Simulation summary

* monoclinic CaScO(AsO₄) (C2/c, #15): r2SCAN band-gap shift per unit pressure 15.1 meV/GPa, calculated ∂Eg/∂(ln V) -1.42 eV, calculated dE_g^dir/d ln V -1.42 eV, bulk modulus of elasticity 93.6 GPa
* hexagonal titanium niobium gallium nitride TiNbGaN (P-6m2, #187): r2SCAN average Bader volume of Ti 9.6 Å³, average Bader volume of Nb 14.1 Å³, average Bader volume of Ga 19.5 Å³, average Bader volume of N 10.6 Å³
* MgTiAuZn (F-43m): r2SCAN volume per atom 16 Å^3/atom
* cubic manganese gallium nitride (Pm-3m, #221): r2SCAN average Bader volume of Mn 11.6 Å³, average Bader volume of Ga 18.9 Å³, average Bader volume of N 9.9 Å³
* hexagonal BaSnAsO (P6₃mc, #186): HSE06 calculated band gap with SOC 0.00 eV
* KLiYF5 (P21/c): r2SCAN magnitude of e²qQ/h at the Li site 0.078 MHz, highest Li NQR frequency 0.041 MHz, Y-site Vzz -3.09 ×10²¹ V/m², yttrium electric field gradient (EFG) asymmetry parameter 0.81
* Sr3Cu2In7 (R-3m): r2SCAN CIE L* 84, CIELAB red-green coordinate a* 0.00, colour coordinate b* 3, chroma (C*ab) 3
* tetragonal LiYOSe (P4/nmm, #129): r²SCAN shifted to the HSE06 gap refractive index perpendicular to the c axis at 589 nm 2.37, refractive index nc at 589 nm 2.25